* KLaSSe (R3m): PBEsol static refractive index n(0) averaged over directions 2.273, birefringence Δn (ne − no) -0.334
* SrCaNI (P-6m2): PBEsol static refractive index n(0) averaged over directions 2.413, birefringence Δn (ne − no) 0.003
* ordered Mg0.8Zn0.2O (R-3m): PBEsol static refractive index n(0) averaged over directions 1.868, birefringence Δn (ne − no) -0.017
* NaCsTe (P-6m2): PBEsol static refractive index n(0) averaged over directions 2.094
* Sr3SeTe2 (P-3m1): PBEsol static refractive index n(0) averaged over directions 2.450, birefringence Δn (ne − no) -0.007
* BeZnTe2 (I-42d): PBEsol static refractive index n(0) averaged over directions 2.876, birefringence Δn (ne − no) -0.034
* Ga5P4As (Imm2): PBEsol static refractive index n(0) averaged over directions 3.346
* RbMg4P2As (P4/mmm): PBEsol static refractive index n(0) averaged over directions 2.638